With revPBE, we obtain for rock-salt TiN (space group Fm-3m) an electronic density of states near the Fermi level (within about 0.2 eV) of 0.427 states/eV per atom and a Fermi velocity averaged over the Fermi surface of 6.984 10⁵ m/s.
With DFT-PBEsol, we obtain for the (0001) surface of C40 TaSi2 (space group P6422) (4.4 Å film) an electronic density of states near the Fermi level (within about 0.2 eV) of 0.611 states/eV per atom.
Experiment gives MnNi3 (Pm-3m) an ordered moment of 3.18 μB (for Mn, ordered alloy, average Mn moment). With DFT-PBE, we obtain for L12 MnNi$_{3}$ (space group Pm$\bar{3}$m, No. 221) an electronic density of states near the Fermi level (within about 0.2 eV) of 1.051 states/eV per atom, a Fermi velocity averaged over the Fermi surface of 2.314 10⁵ m/s, an electron spin polarization in an energy window around E$_{F}$ of 7.65 % and a max. atomic spin moment m$_{s}$ of 3.117 Bohr magnetons.
With DFT (LDA), we obtain for a (10$\bar{1}$0) surface slab of Ru (approximately 9 Å thick) an electronic density of states near the Fermi level (within about 0.2 eV) of 1.299 states/eV per atom.
Calculations on a (111) film of W (about 7 Å thick, with Ti for the outermost W) with DFT-PBEsol yield an electronic density of states near the Fermi level (within about 0.2 eV) of 1.149 states/eV per atom.
Calculations on the (0 1 0) surface of TiSi (space group Cmmm, No. 65) (6.3 Å thick) with DFT-PBEsol yield an electronic density of states near the Fermi level (within about 0.2 eV) of 0.756 states/eV per atom.
With DFT-PBEsol, we obtain for TaNbC2 (space group P-6m2) an electronic density of states near the Fermi level (within about 0.2 eV) of 0.426 states/eV per atom and a Fermi velocity averaged over the Fermi surface of 6.317 10⁵ m/s.
Calculations on a (100) surface slab of TaTiSi$_{2}$ (slab thickness of about 7 Å, indexed in the ordered cell, Ti atoms nearest the surface replaced with Zr) with DFT-PBE yield an electronic density of states near the Fermi level (within about 0.2 eV) of 0.629 states/eV per atom.
Calculations on a (101) surface slab of PdPt (t$_{film}$ ≈ 11 Å, surface ∥ parent {111}_cubic, outermost Pd → Au) with DFT (LDA) (remark: doubtful) yield an electronic density of states near the Fermi level (within about 0.2 eV) of 1.609 states/eV per atom.
Calculations on HfTi$_{2}$Fe (space group P4/mmm, No. 123) with DFT-PBE yield an electronic density of states near the Fermi level (within about 0.2 eV) of 1.029 states/eV per atom and a Fermi velocity averaged over the Fermi surface of 3.064 10⁵ m/s.
Calculations on the (0 0 1) surface of TaNb$_{2}$C$_{3}$ (space group Immm, No. 71) (9.5 Å thick) with DFT-PBE yield an electronic density of states near the Fermi level (within about 0.2 eV) of 0.384 states/eV per atom.
With DFT (LDA), we obtain for Sc$_{3}$CoC$_{4}$ (space group Immm, No. 71) an electronic density of states near the Fermi level (within about 0.2 eV) of 0.388 states/eV per atom.
Calculations on a (110) surface slab of TiNiGe$_{2}$ (~10 Å thick, indexed on the ordered crystal's axes) with DFT-PBEsol yield an electronic density of states near the Fermi level (within about 0.2 eV) of 0.654 states/eV per atom.
With DFT-PBE, we obtain for the (10$\bar{1}$0) surface of alpha-MnTe (11.0 Å thick) (remark: not the ground state) an electronic density of states near the Fermi level (within about 0.2 eV) of 0.625 states/eV per atom, an electron spin polarization in an energy window around E$_{F}$ of 10.94 % and a max. atomic spin moment m$_{s}$ of 3.877 Bohr magnetons.
With DFT-PBE, we obtain for the (0 0 1) surface of GaBi (space group P4/nmm, No. 129) (14.1 Å thick) (remark: doubtful) an electronic density of states near the Fermi level (within about 0.2 eV) of 0.295 states/eV per atom.
Calculations on the (1 0 0) surface of ZrTiSi$_{2}$ (space group Pmn2$_{1}$, No. 31) (5.6 Å thick) with DFT (LDA) yield an electronic density of states near the Fermi level (within about 0.2 eV) of 0.570 states/eV per atom.